Hf₂O (space group P3̄m1, No. 164)
functional: r²SCAN
density of states within about 0.2 eV of the Fermi level: 0.223 states/eV per atom
mean Fermi velocity: 6.765 10⁵ m/s
shear modulus (Hill average): 114.0 GPa
Young's modulus (Hill average): 285.6 GPa
elastic constant C11: 344.7 GPa
elastic constant C12: 111.4 GPa

MoPt₅Cu₄ (space group P4/mmm, No. 123), (001) biaxial strain, ε = -2%
functional: PBEsol
density of states within about 0.2 eV of the Fermi level: 0.766 states/eV per atom
energy relative to the unstrained cell: 9.525 meV/atom
mean in-plane stress, positive in tension: -5.719 GPa

Pd₆NiBi (space group P4/mmm, No. 123), -1% axial strain in the [001] direction
functional: LDA
density of states within about 0.2 eV of the Fermi level: 1.420 states/eV per atom
spin polarisation near the Fermi level: -32.13 %
largest spin moment on one atom: 0.482 μB
magnetocrystalline anisotropy (positive for an easy axis): -0.042 meV/atom
magnetocrystalline anisotropy per volume (positive for an easy axis): -0.455 MJ/m³
orbital moment of the most magnetic element: 0.064 μB

Ni₂Ge (space group P6̄2m, No. 189)
functional: SCAN+rVV10
remark: doubtful
density of states within about 0.2 eV of the Fermi level: 0.324 states/eV per atom

MoCo₃ (space group P6̄m2, No. 187)
functional: rVV10
density of states within about 0.2 eV of the Fermi level: 1.137 states/eV per atom
mean Fermi velocity: 2.882 10⁵ m/s
spin polarisation near the Fermi level: -32.17 %
largest spin moment on one atom: 1.683 μB

CoRu2Ag (space group P4/mmm), on the lattice of CoRu2Cu
functional: PBEsol
density of states within about 0.2 eV of the Fermi level: 1.169 states/eV per atom
mean Fermi velocity: 3.376 10⁵ m/s
spin polarisation near the Fermi level: -17.83 %
largest spin moment on one atom: 0.570 μB
orbital moment of the most magnetic element: 0.016 μB

CoPd5 (space group R32)
functional: LAK
density of states within about 0.2 eV of the Fermi level: 0.964 states/eV per atom
spin polarisation near the Fermi level: -68.83 %
largest spin moment on one atom: 2.411 μB

LaGaPBi (space group C222₁, No. 20)
functional: r2SCAN-L
remark: doubtful
density of states within about 0.2 eV of the Fermi level: 0.038 states/eV per atom

SrCaAu₂Ga₂ (space group P3̄m1, No. 164), -2% axial strain in the [0001] direction
functional: PBEsol+D3(BJ)+SOC
remark: doubtful: the k-mesh, or the interpolation on it, may be too coarse
density of states within about 0.2 eV of the Fermi level: 0.555 states/eV per atom

RuPtNi₃Al₅ (space group P4mm, No. 99)
functional: MS1
density of states within about 0.2 eV of the Fermi level: 0.406 states/eV per atom

VPdAu (space group Pmmm, No. 47), -2% axial strain in the [001] direction
functional: LDA
density of states within about 0.2 eV of the Fermi level: 0.788 states/eV per atom

MoCu₃Co₂ (space group P6̄m2, No. 187)
functional: LDA
density of states within about 0.2 eV of the Fermi level: 1.061 states/eV per atom
spin polarisation near the Fermi level: -49.68 %
largest spin moment on one atom: 1.590 μB

SrPdAuAsSb (space group P4/nmm, No. 129)
functional: optB88-vdW
density of states within about 0.2 eV of the Fermi level: 0.361 states/eV per atom

Ti₂VPtN (space group P4/mmm, No. 123)
functional: SCAN
density of states within about 0.2 eV of the Fermi level: 0.554 states/eV per atom

ZrCu₃S₄ (space group P4̄3m, No. 215), (001) biaxial strain, ε = -0.5%
functional: TM
density of states within about 0.2 eV of the Fermi level: 1.032 states/eV per atom

CrV₂ZnN (space group P4/mmm, No. 123), with the lattice vectors of CrFe₂ZnN
functional: AM05
density of states within about 0.2 eV of the Fermi level: 1.232 states/eV per atom
largest spin moment on one atom: 0.000 μB

NbTiS₂Se₂ (space group R3m, No. 160), under 3 GPa
functional: LDA
density of states within about 0.2 eV of the Fermi level: 0.675 states/eV per atom

OsPd₈ (space group I4/mmm, No. 139)
functional: PBEsol+SOC
density of states within about 0.2 eV of the Fermi level: 1.621 states/eV per atom
largest spin moment on one atom: 0.092 μB
largest orbital moment on one atom, in size: 0.014 μB

TaRh2 (space group Immm)
functional: PBEsol
density of states within about 0.2 eV of the Fermi level: 1.053 states/eV per atom
mean Fermi velocity: 3.205 10⁵ m/s
shear modulus (Hill average): 90.51 GPa
Young's modulus (Hill average): 243.9 GPa
Poisson's ratio (Hill average): 0.347
longitudinal speed of sound in a polycrystal: 5.171 km/s

CrO₃ (space group Pm3̄m, No. 221)
functional: r²SCAN
remark: not the ground state
density of states within about 0.2 eV of the Fermi level: 0.333 states/eV per atom
mean Fermi velocity: 3.856 10⁵ m/s
largest spin moment on one atom: 3.134 μB

CoMo₂Si₂ (space group C2/m, No. 12)
functional: MS1
density of states within about 0.2 eV of the Fermi level: 0.618 states/eV per atom

HfCuGeSi (space group P4/nmm, No. 129)
functional: r2SCAN+rVV10
density of states within about 0.2 eV of the Fermi level: 0.371 states/eV per atom

Zn₂Ge₃ (space group C2/m, No. 12), with the lattice vectors of Mg₂Ge₃
functional: PBEsol
density of states within about 0.2 eV of the Fermi level: 0.471 states/eV per atom

Zr3AlC (space group Pm-3m), +1% biaxial strain in the (001) plane, other dimensions held
functional: PBEsol
density of states within about 0.2 eV of the Fermi level: 0.456 states/eV per atom
energy relative to the unstrained cell: 3.519 meV/atom
mean in-plane stress, positive in tension: 3.482 GPa

Rh₇Al (space group Fm3̄m, No. 225), (001) biaxial strain, ε = -1.5%
functional: r²SCAN
density of states within about 0.2 eV of the Fermi level: 0.933 states/eV per atom
energy relative to the unstrained cell: 8.453 meV/atom
mean in-plane stress, positive in tension: -6.540 GPa

Ti₄CdSiC₂ (space group P6̄m2, No. 187)
functional: LDA
density of states within about 0.2 eV of the Fermi level: 0.455 states/eV per atom

TaZrInAl (space group P4mm, No. 99)
functional: PBEsol
remark: doubtful
density of states within about 0.2 eV of the Fermi level: 0.558 states/eV per atom
mean Fermi velocity: 3.953 10⁵ m/s

CsMoSO₆ (space group P312, No. 149)
functional: PBEsol
density of states within about 0.2 eV of the Fermi level: 0.255 states/eV per atom
spin polarisation near the Fermi level: 11.74 %
largest spin moment on one atom: 0.155 μB

Rh₈Ni (space group I4/mmm, No. 139)
functional: WC
density of states within about 0.2 eV of the Fermi level: 1.528 states/eV per atom

K₂TiN₂ (space group P3̄m1, No. 164), (0001) biaxial strain, ε = -1.2%
functional: MS-PBEl
density of states within about 0.2 eV of the Fermi level: 0.447 states/eV per atom

Co₂PtGeSi₂ (space group P4/mmm, No. 123)
functional: LDA
density of states within about 0.2 eV of the Fermi level: 0.667 states/eV per atom

NiSbSn (space group R3̄m, No. 166), (0001) biaxial strain, ε = -0.5%
functional: rMS-RPBEl
density of states within about 0.2 eV of the Fermi level: 0.517 states/eV per atom